DFT results

- pre-reaction complex of the gas-phase protolysis SiF4 + (CH3)3CNH2 → SiF3NHC(CH3)3 + HF, singlet state: r²SCAN-D4//ωB97X-D3(BJ) (remark: not checked against measurements) enthalpy change from the free reactants at 298 K -44.1 kJ mol⁻¹
- product complex for the gas-phase protonolysis reaction RuHF4 + H2 → RuH2F3 + HF, quartet spin state: r²SCAN-D4//ωB97X-D3(BJ) (ωB97X-V for some structures) (remark: not checked against measurements) enthalpy change from the free reactants at 298 K 101.9 kJ mol⁻¹
- reactant complex of the gas-phase abstraction Rh(EtCp)(CO)2 + O → Rh(cyclo[C(CHCH3)CHCHCHCH])(CO)2 + OH, S = 1: PBE0-D3(BJ)//ωB97X-D3(BJ) (remark: not checked against measurements) enthalpy change from the free reactants at 298 K -59.4 kJ mol⁻¹
- intermediate of the gas-phase ligand exchange Pt(CH3)2(cod) + SiH(CH3)3 → PtH(CH3)(cod) + Si(CH3)4, singlet, whose only reacting bonds are the old Pt-C and the new Pt-H; cod: 1,5-cyclooctadiene: PW6B95-D3(BJ)//ωB97X-D3(BJ) (remark: not checked against measurements) enthalpy change from the free reactants at 298 K 13.9 kJ mol⁻¹